Computed values

Formula	Space group	Case	Theory	Result
ZrRh2Ir	P4/mmm	-	DFT (r2SCAN)	plasma frequency 6.22 eV; root-mean-square Fermi velocity 5.60 ×10⁵ m/s; ρλ 7.59 ×10⁻¹⁶ Ω m²; plasma frequency along the direction where it is lowest 6.01 eV; ω$_{p}$,max 6.63 eV; ρ × λ (best axis) 6.85 ×10⁻¹⁶ Ω m²
AgSn$_{2}$Te$_{4}$ (silver tin telluride)	R$\bar{3}$m	119Sn Mössbauer spectrum	r2SCAN+rVV10	δ(Sn) relative to CaSnO$_{3}$ or SnO$_{2}$ 2.34 mm/s; Sn Mössbauer ΔE$_{Q}$ 0.02 mm/s; Sn-site V$_{zz}$ -0.29 ×10²¹ V/m²; asymmetry parameter of the electric field gradient at Sn 0.00